Computed values

formula  method  remark  result
a-Si0.9Al0.1O1.42N0.35  r²SCAN with HSE06's shift  a learned potential made the glass  calculated optical band gap Eg from the Tauc plot 6.25 eV; n (λ = 633 nm) 1.610
a-C95B5 (3.262 g/cc)  r²SCAN with HSE06's shift  a learned potential made the glass; this method failed a lab check: refractive index  n (λ = 633 nm) 2.822
a-Se50Sb30Ge15As5  r²SCAN with HSE06's shift  a learned potential made the glass  n (λ = 1550 nm) 3.439
amorphous Si57Al27Y16 oxynitride with 20% N  r²SCAN+rVV10  a learned potential made the glass  ρ 3.235 g cm⁻³; E 123 GPa; mean coordination of the cations 4.46; average distance between bonded atoms 1.855 Å; energy of formation ΔEf -2.76 eV/atom